Ca3SnSe4 (P4/mmm), -0.8% equibiaxial strain in (001) / DFT-LDA / calculated bandgap energy 0.3 eV
CMn2 (P-3m1) / PBEsol+DMFT / largest lasting magnetic moment of any d shell in the paramagnetic regime 1.930 Bohr magnetons / largest instantaneous d-shell magnetic moment 2.636 Bohr magnetons
AlB2N3 (Imm2), +2% equibiaxial strain in (010) / optB88-vdW / calculated bandgap energy 3.4 eV
Ga4AlAsBi4 (R3m) / DFT (r2SCAN) / average DOS within approximately ±0.2 eV of the Fermi level 0.061 states/eV per atom